Calculated properties

Formula; Space group; Theory; Volume per atom [Å^3/atom]
PtCu; P6₃/mmc; MACE-MPA-0 (machine-learned potential); 14